Computed values

We ran HSE06 on Liᵢ in zirconium disulfide (ZrS₂) (R-3m, rhombohedral) and found that its (1+/0) thermodynamic transition level above the valence band edge is 1.62 eV and its (1+/0) thermodynamic transition level below the conduction band edge is 0.02 eV. When Ge_As in zinc monoarsenide (ZnAs) (Pbca, orthorhombic) (in the growth that favours it most) is calculated with r²SCAN with HSE06 band edges, the E_form at the VBM (q = 0) is 1.11 eV and the E_form at the VBM (q = -1) is 1.11 eV.